First-principles data

compound  theory  remark  result
CCC(CH2)CO adsorbed on Ru(10-15)  optB88-vdW//rev-vdW-DF2  the same calculation in rev-vdW-DF2 missed its lab check  formation energy referenced to gas-phase CH4, H2O and H2 5.04 eV
MoO(C2H5)F3 adsorbed on the Mo(110) surface  r2SCAN+rVV10//rev-vdW-DF2  the same calculation in rev-vdW-DF2 missed its lab check; some starts fell apart, so it may be short-lived  formation energy relative to Mo(s), CH4(g), HF(g), H2O(g) and H2(g) -3.53 eV